DFT results

* Fe4OF6 in C2/c: HSE06 computed least direct gap 3.10 eV